DFT results

According to r2SCAN, Rb2Pd3S4 (Fddd) (at 300 K) has a phonon frequency at 50% of cumulative κ_lat (grain size 100 nm) of 90 cm-1 and a phonon frequency at 90% of cumulative κ_lat (grain size 100 nm) of 159 cm-1.

At the r2SCAN + SOC level, holes in Rb3ScF6 (Fm-3m) (remark: The holes are so heavy that they may hop rather than move in bands, which the calculation assumes) shows a Seebeck coefficient at 300 K and a carrier concentration of 1e+18 cm⁻³ of 867 uV/K, a Seebeck coefficient at 300 K and a carrier concentration of 1e+19 cm⁻³ of 669 uV/K, a Seebeck coefficient at 300 K and a carrier concentration of 1e+20 cm⁻³ of 470 uV/K and a Seebeck coefficient at 300 K and a carrier concentration of 1e+21 cm⁻³ of 272 uV/K.

At the r2SCAN level, RbZnBe₃F₉ (P6̄c2) shows a shortest Be–F bond length of 1.53 Å, a shortest Zn–F bond length of 2.02 Å and a shortest Rb–F bond length of 2.83 Å.

According to HSE06 + SOC, TiFe₄Si₃ (P4/mmm) has a number density of carriers of each sign without doping at 600 K of 6e+15 cm^-3 and a number density of carriers of each sign without doping at 900 K of 5e+17 cm^-3.